PET-OMat-S (machine-learned potential) gives MgTa<sub>4</sub>InC<sub>2</sub> in P-6m2 (remark: without LO-TO splitting) a maximum zone-center phonon frequency (no LO-TO splitting) of 672 cm-1. PET-OMat-S (machine-learned potential) gives Au<sub>4</sub>Ga in I-42m (remark: without LO-TO splitting) a maximum zone-center phonon frequency (no LO-TO splitting) of 208 cm-1. PET-OMAD-S (machine-learned potential) gives Ga<sub>3</sub>Al<sub>3</sub>As<sub>4</sub>Sb<sub>2</sub> in P3m1 (remark: without LO-TO splitting) a maximum zone-center phonon frequency (no LO-TO splitting) of 356 cm-1. r²SCAN predicts that Ni<sub>3</sub>Pt<sub>4</sub>Cu in P4/mmm (remark: doubtful; without LO-TO splitting) has a maximum zone-center phonon frequency (no LO-TO splitting) of 244 cm-1. MACE-MPA-0 (machine-learned potential) predicts that Fe<sub>5</sub>CoNi in R3m (remark: without LO-TO splitting) has a maximum zone-center phonon frequency (no LO-TO splitting) of 217 cm-1. PBEsol gives Cs<sub>3</sub>CuGe<sub>4</sub> in Pmmn (remark: without LO-TO splitting) a maximum zone-center phonon frequency (no LO-TO splitting) of 271 cm-1. PET-OMat-S (machine-learned potential) predicts that Ga<sub>2</sub>AlAs<sub>3</sub> in I-4m2 (under biaxial strain of -1.2% in the (001) plane) (remark: without LO-TO splitting) has a maximum zone-center phonon frequency (no LO-TO splitting) of 370 cm-1. PET-OMat-S (machine-learned potential) gives Co<sub>4</sub>Al<sub>3</sub>Si in R3 (remark: without LO-TO splitting) a maximum zone-center phonon frequency (no LO-TO splitting) of 413 cm-1. MACE-MPA-0 (machine-learned potential) gives RuCu2 in Cmcm (remark: without LO-TO splitting) a maximum zone-center phonon frequency (no LO-TO splitting) of 217 cm-1. LDA predicts that K<sub>2</sub>ZrTaO<sub>6</sub> in Fm-3m (remark: without LO-TO splitting) has a maximum zone-center phonon frequency (no LO-TO splitting) of 882 cm-1. PBEsol gives CrFe2ZnN in P4/mmm (remark: without LO-TO splitting) a maximum zone-center phonon frequency (no LO-TO splitting) of 617 cm-1. MACE-MPA-0 (machine-learned potential) gives LiAu<sub>5</sub> in P2/m (remark: without LO-TO splitting) a maximum zone-center phonon frequency (no LO-TO splitting) of 277 cm-1. HSE06 predicts that TaPt<sub>3</sub> in Fm-3m (remark: without LO-TO splitting) has a maximum zone-center phonon frequency (no LO-TO splitting) of 160 cm-1. r²SCAN predicts that Al<sub>3</sub>N<sub>2</sub>As in I-4m2 (under biaxial strain of -1.5% in the (001) plane) (remark: without LO-TO splitting) has a maximum zone-center phonon frequency (no LO-TO splitting) of 635 cm-1. PET-OMAD-S (machine-learned potential) gives WTi<sub>4</sub>C<sub>5</sub> in R3m (remark: without LO-TO splitting) a maximum zone-center phonon frequency (no LO-TO splitting) of 720 cm-1. MACE-MPA-0 (machine-learned potential) gives CoCu4In7 in Cmm2 (remark: without LO-TO splitting) a maximum zone-center phonon frequency (no LO-TO splitting) of 183 cm-1. HSE06 predicts that Cs<sub>2</sub>AgSiBr<sub>5</sub>Cl in I4mm (remark: doubtful: this method may have relaxed the cell to another structure than the given one; without LO-TO splitting) has a maximum zone-center phonon frequency (no LO-TO splitting) of 328 cm-1. PET-MAD-S 1.6 (machine-learned potential) predicts that Cd3BeSSe3 in P3m1 (remark: without LO-TO splitting) has a maximum zone-center phonon frequency (no LO-TO splitting) of 544 cm-1. PBEsol predicts that TaCo2Al3 in P4/mmm (remark: without LO-TO splitting) has a maximum zone-center phonon frequency (no LO-TO splitting) of 394 cm-1. PET-MAD-S 1.6 (machine-learned potential) gives InY2Al4N7 in R3m (remark: without LO-TO splitting) a maximum zone-center phonon frequency (no LO-TO splitting) of 836 cm-1. SevenNet-l3i5 (machine-learned potential) gives Mg<sub>7</sub>NiO<sub>8</sub> in P4/mmm (remark: without LO-TO splitting) a maximum zone-center phonon frequency (no LO-TO splitting) of 538 cm-1. MACE-MPA-0 (machine-learned potential) gives ZnSiPBi in Cc (remark: without LO-TO splitting) a maximum zone-center phonon frequency (no LO-TO splitting) of 412 cm-1. PBEsol gives Zr3Pd in Pm-3n (remark: without LO-TO splitting) a maximum zone-center phonon frequency (no LO-TO splitting) of 239 cm-1. PET-OMat-S (machine-learned potential) gives SnZn<sub>5</sub>S<sub>3</sub>TeSe<sub>2</sub> in Cm (remark: without LO-TO splitting) a maximum zone-center phonon frequency (no LO-TO splitting) of 325 cm-1.